r²SCAN gives O in dilute solid solution in Sc₃Hf₇C₉ in R3̄m, no. 166 an enthalpy of solution of O substituting for C of -8.30 eV, a heat of solution of oxygen on the carbon sublattice at the solubility limit of -1.45 eV and a relaxation volume of O on the C site of -7.0 Å³.

r²SCAN predicts that O in dilute solid solution in Sc₃Hf₁₁C₁₃ in P2/m, no. 10 has an enthalpy of solution of O substituting for C of -7.25 eV, a heat of solution of oxygen on the carbon sublattice at the solubility limit of -0.40 eV and a relaxation volume of O on the C site of -10.6 Å³.

r²SCAN gives a dilute O solute in V3AlC2 in P63/mmc an enthalpy of solution of O substituting for C of -2.36 eV, a heat of solution of oxygen on the carbon sublattice at the solubility limit of 3.07 eV and a relaxation volume of O on the C site of -1.2 Å³.